Simulation summary

According to DFT (r2SCAN), rhombohedral Hf2MnZn3 in R-3m, no. 166 has a volume per atom of 16.2 Å³ per atom.

According to DFT (r2SCAN), rhombohedral TaW in R-3m, no. 166 has a magnetization M of 0.00 μB/atom.

According to DFT (r2SCAN), orthorhombic Ca2SnSiTe6 in Pbam, no. 55 has a ΔE_f of -0.80 eV per atom.

At the DFT (PBEsol) level, Mg2Fe2SnGe in P4mm shows a K_0 of 81 GPa.

According to DFT (PBEsol), cubic ordered Hf0.5Zr0.5Cr2 in F-43m, no. 216 has a shear elastic modulus of 64 GPa and a Young's modulus E of 174 GPa.

At the r2SCAN+rVV10 level, orthorhombic Mn3AlAs3 in C2221, no. 20 shows a maximum local magnetic moment of 4.15 Bohr magnetons and a μ_0M of 0.00 T.

According to r2SCANh, LiCaFeN2 in P3m1 has a volume per atom of 11.4 Å³ per atom.

At the hybrid DFT (HSE06) level, tetragonal CaMg4Te5 in I4/mmm, no. 139 shows a computed smallest direct gap of 1.49 eV and a computed band gap in the presence of spin-orbit coupling of 0.90 eV.